Calculated properties

| Crystal | Case | Method | Remark | Fermi-referenced Co 2p3/2 XPS binding energy calibrated to a single measured peak [eV] |
|---|---|---|---|---|
| clean Si-Co-Si trilayer-terminated CoSi2(111) | surface Co atom (bonded to 4 Si, and to N of the adsorbate; 0.7 Å above the adsorbate-free surface's top heavy atom) beside reacted N2O (split into N2 (on Co) and O (on Si)), surface coverage 0.91 nm⁻² | r2SCAN ΔSCF on r2SCAN+rVV10 geometries | its lab check passed, but had no case like this; its calibration, in a metal, may not carry over; other products may be lower | 778.20 |